Calculated properties

Compound & System & Theory & Mean distance from B to 4 As neighbours (for the defect's B, 64-site cell, one k-point) [Å] & Net spin moment [μB] \\
\hline
As1 Ga1 & boron-vacancy pair (BGa–VGa), Cs geometry, charge q = -1 & r²SCAN & 2.169 & 2 \\